DFT results

According to r2SCAN+rVV10 shifted to the HSE06 gap, monoclinic TiRb₂Cl₄F₂ (space group C2/m, #12) has an absorption threshold for vertical transitions at α = 1 μm⁻¹ of 3.82 eV, a calculated absorption onset relative to the band gap of 0.33 eV, an absorption threshold for vertical transitions at α = 10 μm⁻¹ of 3.95 eV, a linear absorption coefficient (direct transitions, 589 nm) of 0.00 per μm and a limiting efficiency of a 0.5-micrometre-thick solar cell based on the direct absorption spectrum of 0.4 %.
At the r2SCAN with spin–orbit coupling level, monoclinic SrPtP₂O₈ (space group C2/m, #12) shows a spin splitting of the valence band of 0.00 meV, a VB spin-splitting coefficient α of 0.00 eV Å, a spin splitting ΔCB of 0.00 meV and a linear spin-splitting coefficient of the conduction band of 0.00 eV Å.
According to r²SCAN, tetragonal InNi₃Te₂ (space group I4/mmm, #139) has a band center ε_5s − EF of occupied Te states of -12.54 eV, a Te 5p orbital occupancy per atom of 4.3 and a band center ε_5p − EF of occupied Te states of -4.42 eV.
At the r²SCAN level, hexagonal Sn₂Pt₄YLa (space group P-6m2, #187) shows a ħω_p (intraband, unscreened) of 4.82 eV, a minimum Drude plasma frequency over polarization directions of 3.21 eV, a lowest volume plasmon energy Ep of 12.81 eV, a plasmonic FOM (−Re ε/Im ε) at 633 nm of 0.17, a solar absorptance of an opaque sample of 43 % and a luminous transmittance T_lum for a 10 nm thin film of 45 %.
According to r2SCAN+U, triclinic BaCu₃V₂O₁₀H₂ (space group P-1, #2) has an E_form of -1.84 eV per atom.
According to r2SCAN+U+rVV10, monoclinic CrTlK₂Cl₆ (space group P2₁/c, #14) has an E_hull of 30 meV per atom, a density of 3.31 g/cm^3 and a formation enthalpy with spin-orbit coupling of -1.689 eV per atom.
According to r2SCAN shifted to the HSE06 gap, Mg3PN (space group P4/mbm) has a static index of refraction (electronic only) of 2.74, an electronic dielectric constant of 7.49, a 589 nm refractive index of 3.01, an optical anisotropy Δn in the long-wavelength limit of 0.025, a Δn(589 nm) of 0.029 and an absorption threshold for vertical transitions at α = 1 μm⁻¹ of 2.40 eV.
According to r²SCAN, cubic InZn (space group Pm-3m, #221) has a Zn 3d orbital occupancy per atom of 10, a band center ε_3d − EF of occupied Zn states of -7.62 eV, an In 5s orbital occupancy per atom of 1.5, a band center ε_5s − EF of occupied In states of -4.92 eV, an In 5p orbital occupancy per atom of 2.4 and a band center ε_5p − EF of occupied In states of -3.84 eV.